Computed values

We ran MACE-MPA-0 (machine-learned potential) on a (010)-oriented surface of orthorhombic ordered W₀.₂Mo₀.₈ (space group Fmmm) (film 8.9 angstroms in thickness) and found that its surface energy is 2.9 J/m².